Simulation summary

amorphous indium gallium oxide with an atomic In:Ga ratio of 3:1, In atom (bonded to 6 O; 3.72 Å from the defect) at an O vacancy (charge 0; the missing O was bonded to 4 In; nearest metals In at 1.7 Å, In at 2.2 Å, In at 2.4 Å, In at 2.8 Å and In at 3.3 Å); LAK on r2SCAN geometries (remark: such values missed their lab check, which had only other elements; a learned potential made the glass; it may ionize in a larger cell); quadrupole coupling C_Q of ¹¹⁵In: -208 MHz
clean (2 × 1) Si(001) surface, band of the Si-As stretch of AsH2 bonded to Si (mixed with the motion of the slab's own bonds; one mode per cell) at the reacting site after the step AsH3(g) → AsH2* + H* (at the two atoms of one dimer (bare Si and bare Sn)), 2.4 nm² per periodic cell; r2SCAN+rVV10 (remark: not checked against measurements; the product may have lower forms; less sure, as it couples to atoms that were held); infrared intensity (per cell, field normal to the surface): 1.2 km/mol
monolayer MoSe2, etch step ClF3(g) → ClF2 (near the surface, with no covalent bond to it) + F (on 1 Se), where the ClF2 is held as an anion (ClF3 breaking its Cl-F bond), A_cell = 1.51 nm²; r2SCAN+rVV10; zero-point correction to the activation barrier (from the adsorbed state): -0.03 eV; zero-point correction to the transition-state energy (relative to the separated reactants): -0.03 eV; zero-point correction to the adsorption energy before reaction: 0 eV; zero-point correction to the reaction energy (from the separated reactants to the product): -0.02 eV
reaction HfI₄* + SiI₃* → HfI₃* + SiI₄* on HfSi(210) with Si termination (axis convention b < c < a); harmonic transition-state theory on optB88-vdW//rev-vdW-DF2 (remark: the same calculation in rev-vdW-DF2 missed its lab check on barriers; an adsorbate has partly split; close to its periodic image, so may depend on the cell's size; the barrier may be too low, as DFT didn't follow the whole path; a much lower path may exist); log10 of the forward rate constant in s⁻¹ (200 °C, per site at unit coverages): -2.4; log10 of the forward rate constant in s⁻¹ (300 °C, per site at unit coverages): 0.1; log10 of the forward rate constant in s⁻¹ (400 °C, per site at unit coverages): 1.9
alpha-Al2O3 (R-3c), C on Al's site next to Zr on Al's site, charge -1, spin 1/2, about C1 symmetry, nucleus: Zr with 7 O at 1.91 to 2.82 Å and 1 C at 2.24 Å, part of the defect, 2.24 Å from the atom with the most spin; DD-PBE0 on HSE06 geometries (remark: this charge is never the stable one; the isotropic part is numerically unsure by about 3 MHz; the isotropic part lacks core polarization); isotropic ⁹¹Zr hyperfine coupling a: -20.1 MHz
bare monoclinic HfO2(001), C atom (bonded to H, 2 C and Ru; one of 8 alike) of intact adsorbed RuCp2, coverage 0.95 per nm²; PBEsol ΔSCF on r2SCAN+rVV10 geometries (remark: not checked against measurements; the surface is metastable, as it has a lower form; a bond of the surface opens); core-level C 1s binding-energy shift (relative to C bonded to H, 2 C and Ru in gaseous RuCp2): 0.53 eV
HCOOH* → HCOO* + H* on Rh(211) at a MeCp precoverage of 1.7 nm⁻², slab cell with a surface area of 1.78 nm²; rev-vdW-DF2 (remark: this method missed its lab check on clean surfaces' barriers; the layer has a lower arrangement that the search missed); activation barrier from the adsorbed reactant: 0.24 eV; reverse activation barrier from the separately adsorbed products: 1.23 eV
rock-salt MgO, migration of the Mn interstitial, path: the lowest for long-range travel, charge +2; GGA-PBEsol (remark: a rival form or path lies close; the supercell may bias an open shell's anisotropy; not checked against measurements); lowest principal value of the saddle's elastic dipole less the ground state's orientation average (positive if it expands the crystal): -16.6 eV; middle principal value of the saddle's elastic dipole less the ground state's orientation average (positive if it expands the crystal): 6.9 eV; highest principal value of the saddle's elastic dipole less the ground state's orientation average (positive if it expands the crystal): 10.7 eV
Ia-3 phase of In₂O₃ with bromine incorporated at 2.08% of its oxygen sites (9.5×10²⁰ dopants per cm³), periodic dopants in charge state q = 0, undoped lattice parameters from r2SCAN, w/o SOC; TASK on r2SCAN geometries (remark: the same calculation in HSE06 missed its lab check); rise of the absorption edge (undoped host with as many electrons in rigid bands): 1.128 eV; optical effective mass (undoped host with as many electrons in rigid bands): 0.397 m_e; unscreened plasma energy (undoped host with as many electrons in rigid bands): 1.82 eV
bare Au(111), ordered monolayer of the sulfonic acid C4H10O3S (R-SO3H → RSO3* + ½ H2, R = butyl), 3.92 molecules per nm², 2 per cell; rev-vdW-DF2 (remark: not checked against measurements; without the herringbone reconstruction); reaction energy per molecule (from the uncoated surface and the gas, negative if favourable): -0.37 eV; reaction energy per area (from the uncoated surface and the gas, negative if favourable): -1.5 eV/nm²; work function of the uncoated surface: 5.49 eV
amorphous indium gallium oxide with an atomic In:Ga ratio of 1:1, In atom (bonded to 4 O; to 5 O without the defect; 2.63 Å from the defect) at an O vacancy (charge +2; the missing O was bonded to 3 In and 1 Ga; nearest metals In at 2.3 Å, Ga at 2.4 Å, In at 2.6 Å, In at 2.8 Å and In at 3.8 Å); r²SCAN (remark: such values missed their lab check, which had only other elements; a learned potential made the glass); quadrupole coupling C_Q of ¹¹⁵In: 259 MHz; field-gradient asymmetry η: 0.28
hexafluorobutadiene adsorbed on Si0.5Ge0.5(100), with OH on each dimer's Si and H on its Ge, on alternate sides of the row, molecular adsorbate, areal density 0.82 nm⁻²; RPBE-D3//r2SCAN+rVV10 (remark: not checked against measurements; one random arrangement of the alloy; at best metastable, as a reacted form is lower in r2SCAN+rVV10); adsorption energy (negative if bound): -0.34 eV
β-Si3N4(0001) with 6.0 NH2 and 6.0 NH per nm², band of the antisymmetric N-H stretch of weakly hydrogen-bonded NH2 bonded to Si (one mode per cell) at the reacting site before the step N-HfCl(NH2)2* + NH3 → N-Hf(NH2)3* + HCl (earlier: HfCl4 binds at N-H and loses Cl as HCl, then NH3 replaces the grafted group's Cl with NH2, releasing HCl (twice)), 1.5 nm² cell; rev-vdW-DF2 (remark: such values missed their lab check in r2SCAN+rVV10); harmonic wavenumber: 3485 cm-1
bixbyite In2O3 (Ia-3), Mo on In's site, charge +2, spin 1/2, on the In site with 6 O at a mean 2.19 Å, about C2 symmetry, nucleus: In with 6 O at 2.10 to 2.30 Å, 3.87 Å from the atom with the most spin, mean of 2 alike; HSE; quadrupole coupling eQVzz/h of ¹¹⁵In: -163 MHz; field-gradient asymmetry η: 0.63; net spin on the atom (in its Voronoi cell): 0.001 electrons; net s spin on the atom (in its PAW sphere): 0.001 electrons; net p spin on the atom (in its PAW sphere): 0.001 electrons
Al(CH3CH(CH2)CH3)(hfac) adsorbed on Al/Cu-terminated θ-CuAl2(101), hfac: hexafluoroacetylacetonate; r2SCAN+rVV10//rev-vdW-DF2 (remark: the same calculation in rev-vdW-DF2 missed its lab check); formation energy (against Al(s), CH4(g), H2O(g), HF(g) and H2(g)): 9.41 eV
a shorted capacitor of polar (Pca21) ZrO2 (001) between W(110) electrodes, 8 cation planes thick, bcc W strained to fit the film, abrupt single-domain model, polarization counted from cubic fluorite, polarized from bottom to top, with one O moved from the film's outermost layer into the electrode at the top interface, one per 80 Å², neutral cell, planes counted from the interface that the polarization points away from; r2SCAN+rVV10 (remark: not checked against measurements); density of states at the Fermi level in cation plane 7: 0.0079 per eV per cation; density of states at the Fermi level in cation plane 8: 0.15 per eV per cation